Computed values

r2SCANh predicts that CdZn7(O2)8 (R-3) has a calculated energy band gap of 3.88 eV.
r²SCAN predicts that La3ThN4 (Pm-3m) has a calculated energy band gap of 0.00 eV.
r2SCAN+rVV10 predicts that CaZnIn (Pnma) has a modulus of rigidity of 35 GPa and a modulus of elasticity of 85 GPa.
r²SCAN predicts that the (131) surface plane of TaFeB3 (Cmcm) (remark: on (131), O next to Ta, H to B and Ta) has a r2SCAN activation energy for dissociation of adsorbed H2O of 0.74 eV and a transition-state (TS) energy for H2O splitting at the r2SCAN level of -0.126 eV.
r²SCAN predicts that Zn3In2F8 (C2/m) has a net magnetic moment μ of 0.00 μ_B/atom.
r²SCAN predicts that CrCoB3 (Cmcm) has a calculated energy band gap of 0.00 eV.
r²SCAN gives Sc4AsS3 (I4/mmm) a density of 3.95 g/cm3, a formation energy ΔEcp relative to the most competing phases of 9 meV per atom, an E_coh per atom of 5.47 eV per atom and a density of states at the Fermi level of 0.45 per eV per atom.
r2SCAN+U gives LuWO4 (Cmmm) a modulus of rigidity of 92 GPa and a modulus of elasticity of 241 GPa.